Calculations on Ba3Ga4Si2 (#12) with hybrid DFT (HSE06) yield a density of states within about 0.4 eV of the Fermi level of 0.351 states/eV per atom.
With HISS, we obtain for Rb4NiO4 (010) (#12) (slab thickness = 12.7 Å) (remark: doubtful: this k-mesh is coarse for a metal) an electron affinity of 3.6 eV.
With r2SCAN+rVV10, we obtain for the Rh(Ge) defect in GeBi2Te4 (#166) (substituted fraction x = 1/4) a lattice constant a of 4.301 Å, a lattice constant c of 41.80 Å, a mean distance from the doped site to its 6 nearest neighbours of 2.756 Å and a change in volume per atom of -1.922 %.
With DFT (r2SCAN), we obtain for RuFeIr4 (110) (#47) (slab thickness = 4.4 Å) (remark: doubtful: it includes the strain energy of another functional's geometry) a surface energy of 2.3 J/m2.